Calculated properties

Within PBEsol on r2SCAN geometries, interstitial N (2.1 Å into the monoclinic HfO2(010) from the electrode's outer plane; nearest its centre are N at 0.0 Å, Ti at 2.1 Å and Hf at 2.2 Å) in a stack of monoclinic HfO₂(010) sandwiched between TiN(001) electrodes (remark: atoms' shifts narrowly missed their lab check; one small model of the interface; the stack has a lower, rebuilt form; includes a wider rearrangement of the stack; atoms move off their sites) is found to have an initial-state Ti 2p binding-energy shift caused by the defect (one atom 2.1 Å from the defect's centre) of 0.18 eV, an initial-state Hf 4f binding-energy shift caused by the defect (mean over 2 atoms 2.2 Å from the defect's centre) of -0.32 eV, an initial-state Hf 4f binding-energy shift caused by the defect (one atom 2.3 Å from the defect's centre) of -0.35 eV, an initial-state Hf 4f binding-energy shift caused by the defect (one atom 2.4 Å from the defect's centre) of 0.05 eV, an initial-state O 1s binding-energy shift caused by the defect (one atom 2.6 Å from the defect's centre) of -1.25 eV and an initial-state O 1s binding-energy shift caused by the defect (one atom 2.9 Å from the defect's centre, the lower in value of 2 sorts there) of -0.56 eV.
Within PBEsol on r2SCAN geometries, interstitial O (4.1 Å into the electrode from the electrode's outer plane; nearest its centre are O at 0.0 Å, Al at 1.8 Å and Ti at 2.0 Å) in a stack of monoclinic HfO₂(001) film with Ti₃AlC(001) top and bottom electrodes (remark: atoms' shifts narrowly missed their lab check; one small model of the interface; the stack's own moments are left out) is found to have an initial-state Ti 2p binding-energy shift caused by the defect (mean over 2 atoms 3.5 Å from the defect's centre) of -0.04 eV, an initial-state Ti 2p binding-energy shift caused by the defect (mean over 2 atoms 3.6 Å from the defect's centre) of -0.02 eV and an initial-state Ti 2p binding-energy shift caused by the defect (mean over 2 atoms 3.7 Å from the defect's centre) of 0.01 eV.
Al on Ti's site (in the electrode's outer plane that the polarization points towards; nearest its centre are Al at 0.0 Å, N at 2.0 Å and N at 2.3 Å) in a stack of orthorhombic Hf0.5Zr0.5O2 between TiN(111) electrodes was studied in PBEsol on r2SCAN geometries (remark: atoms' shifts narrowly missed their lab check; one small model of the interface; includes a wider rearrangement of the stack; atoms move off their sites; the stack's own moments are left out), where its initial-state Ti 2p binding-energy shift caused by the defect (one atom 3.0 Å from the defect's centre, the higher in value of 2 sorts there) equals 0.02 eV, its initial-state Zr 3d binding-energy shift caused by the defect (one atom 3.0 Å from the defect's centre) equals 0.14 eV, its initial-state Ti 2p binding-energy shift caused by the defect (one atom 3.1 Å from the defect's centre, the 3rd highest in value of 3 sorts there) equals -0.15 eV, its initial-state Ti 2p binding-energy shift caused by the defect (one atom 3.1 Å from the defect's centre, the 2nd highest in value of 3 sorts there) equals -0.04 eV, its initial-state Ti 2p binding-energy shift caused by the defect (one atom 3.1 Å from the defect's centre, the highest in value of 3 sorts there) equals 0.07 eV and its initial-state Zr 3d binding-energy shift caused by the defect (one atom 3.1 Å from the defect's centre) equals -0.28 eV.